Simulation summary

We ran PBE0 on O32WZr15 (No. 121) (remark: the magnetic order is undecided) and found that its largest atom-resolved magnetic moment is 0.95 μB and its magnetisation μ_0M is 0.04 T.